DFT results

An O atom (bonded to 2 In and 2 Zn; to 2 In and 1 Zn without the defect; 2.48 Å from the defect) at an O vacancy holding one H (charge -1; as H on metal; the missing O was bonded to 1 In, 1 Ga and 1 Zn; nearest metals In at 1.5 Å, Ga at 1.7 Å, Zn at 1.9 Å, Zn at 3.4 Å and Zn at 3.4 Å) in InGaZnO₄ in a low-density amorphous state at 5.24 g/cm³ was studied in HSE06 on r2SCAN geometries (remark: such values missed their lab check; a learned potential made the glass; metals trap two of the electrons, and in HSE06 such forms are almost never as stable as charge +1), where its quadrupole coupling C_Q of ¹⁷O equals 3.52 MHz.